First-principles data

Crystal  System  Functional  Remark  Segregation energy from the same sort of site in bulk CuAl₂ (negative if bound) at the most stable site [eV]
interstitial H at the (211) twin boundary in θ-CuAl2  1.36 solute atoms per nm²  r2SCAN  not checked against measurements; may include another fault beside the boundary  -0.12